Task: estimate the PET-MAD-S 1.6 (machine-learned potential) result for ordered Nb0.5Ta0.5B (P4/mmm).
Answer: shear modulus (Hill average) 145.7 GPa, Young's modulus (Hill average) 363.7 GPa, elastic constant C11 428.1 GPa, elastic constant C12 198.1 GPa, elastic constant C13 99.24 GPa and elastic constant C33 517.7 GPa

Task: estimate the PET-OMAD-S (machine-learned potential) result for alpha-tungstic oxide (P4/nmm).
Answer: shear modulus (Hill average) 94.45 GPa, Young's modulus (Hill average) 239.7 GPa, elastic constant C11 332.8 GPa, elastic constant C12 194.1 GPa, elastic constant C13 93.27 GPa and elastic constant C33 212.1 GPa

Q: What does PET-MAD-S 1.6+D3(BJ) (machine-learned potential) give for ordered AlP0.6Sb0.4 (R3m)?
A: The shear modulus (Hill average) is 37.15 GPa, the Young's modulus (Hill average) is 94.32 GPa, the elastic constant C11 is 119.5 GPa, the elastic constant C12 is 43.09 GPa, the elastic constant C13 is 36.62 GPa and the elastic constant C33 is 143.2 GPa.

Q: What does PET-OMat-S+D3(BJ) (machine-learned potential) give for GeHf5N8 (Pm)?
A: The shear modulus (Hill average) is 45.88 GPa, the Young's modulus (Hill average) is 123.9 GPa, the Poisson's ratio (Hill average) is 0.351, the longitudinal speed of sound in a polycrystal is 4.870 km/s, the transverse speed of sound in a polycrystal is 2.335 km/s and the elastic Debye temperature is 315.7 K.